Computed values

compound, space group, method, energy of formation [eV per atom]
InLiSSe, "I212121, #24", PBEsol, -0.90
Ag3GaLa, "Cm, #8", HSE06, -0.30
ordered Cs0.5K0.5MgP, "P4mm, #99", r2SCAN, -0.78
Al5IrLa, "P4/mmm, #123", SCAN+rVV10, -0.66
BCK, "P63/mmc, #194", PBEsol, 0.20
B4InZr3, "Pmmm, #47", LDA, -0.83
Ga2NiRh3, "P-3m1, #164", HSE06, -0.79
MgInCu4, F-43m, PBEsol, -0.12